Crystal  Space group  System  Theory  Mobility of holes at 300 K by AMSET [cm²/(V s)]  Mobility of holes at 300 K by AMSET along the second-best axis [cm²/(V s)]  Share of polar phonons in the pure crystal's scattering of holes at 300 K [%]  Rate at which polar phonons scatter holes in the pure crystal at 300 K [per ps]  Mobility with 10¹⁹ holes per cm³ at 300 K by AMSET [cm²/(V s)]  Conductivity with 10¹⁹ holes per cm³ at 300 K by AMSET [S/cm]
AlGa<sub>18</sub>InN<sub>20</sub>  Pmm2  temperature: 300, bands: hse06, carriers: holes, doping: 19  AMSET (r²SCAN's bands fitted to HSE06's, with spin-orbit coupling)  271  128  74  6.0  61  98